DFT results

When ordered Cd0.125Hg0.125Zn0.75Te0.375Se0.625 (No. 8) is calculated with Stillinger-Weber (force field), the polycrystalline transverse sound velocity is 2.197 km/s and the Debye temperature (elastic) is 246.8 K.
We ran MACE-MPA-0 (machine-learned potential) on Ba4Sn11Ge (Imm2) and found that its polycrystalline transverse sound velocity is 1.667 km/s and its Debye temperature (elastic) is 174.6 K.
When Rb6Tl3AsP2 (No. 5) is calculated with r²SCAN, the polycrystalline transverse sound velocity is 1.254 km/s and the Debye temperature (elastic) is 123.5 K.
We ran MACE-MPA-0 (machine-learned potential) on ordered Y3GaSe0.5S5.5 (No. 8) and found that its polycrystalline transverse sound velocity is 2.715 km/s and its Debye temperature (elastic) is 315.6 K.
When Ir4CuAuZn6 (C2/m) is calculated with HSE06, the polycrystalline transverse sound velocity is 2.415 km/s and the Debye temperature (elastic) is 334.8 K.
We ran PBEsol on Mn2FeB2 (No. 127) and found that its polycrystalline transverse sound velocity is 4.837 km/s and its Debye temperature (elastic) is 784.1 K.
We ran PET-OMat-S (machine-learned potential) on ordered MnAl0.75Ga0.25Ge (No. 107) and found that its polycrystalline transverse sound velocity is 3.054 km/s and its Debye temperature (elastic) is 411.9 K.
When ordered Ga2AlP0.5Sb1.5Bi (No. 1) is calculated with PET-OMat-S (machine-learned potential), the polycrystalline transverse sound velocity is 2.227 km/s and the Debye temperature (elastic) is 238.2 K.
When ordered NaInAs0.75P0.25 (No. 1) is calculated with SevenNet-l3i5 (machine-learned potential), the polycrystalline transverse sound velocity is 1.561 km/s and the Debye temperature (elastic) is 171.9 K.
When ZrSnSiGeO8 (No. 119) is calculated with PBEsol, the polycrystalline transverse sound velocity is 4.011 km/s and the Debye temperature (elastic) is 595.2 K.
When Zr2TiN (No. 71) is calculated with PBEsol, the polycrystalline transverse sound velocity is 3.379 km/s and the Debye temperature (elastic) is 441.6 K.
When KV2Br5Cl (Cm) is calculated with SevenNet-0 (machine-learned potential), the polycrystalline transverse sound velocity is 1.263 km/s and the Debye temperature (elastic) is 133.3 K.